Calculated properties

Crystal & Space group & Case & Method & Remark & ²⁷Al Fermi contact coupling A$_{iso}$ [MHz] & b(²⁷Al) = (A$_∥$ − A$_{iso}$)/2 [MHz] \\
\hline
wurtzite AlN & P63mc & Co on Al's site, charge +1, spin 5/2, about C3v symmetry, nucleus: Al with 4 N at 1.88 to 1.92 Å, 3.13 Å from the atom with the most spin, mean of 6 alike & DD-PBE0 on HSE06 geometries & the isotropic part lacks core polarization & 1.19 & 0.82 \\
sapphire (Al$_2$O$_3$) & - & carbon–zinc complex ($\mathrm{C_{O}}$–$\mathrm{Zn_{Al}}$), charge 0, spin 1/2, about C1 symmetry, nucleus: Al with 5 O at 1.85 to 1.99 Å and 1 C at 2.04 Å, 2.04 Å from the atom with the most spin & hybrid DFT (HSE06) & this charge is never the stable one; the isotropic part lacks core polarization & 48.4 & 7.12 \\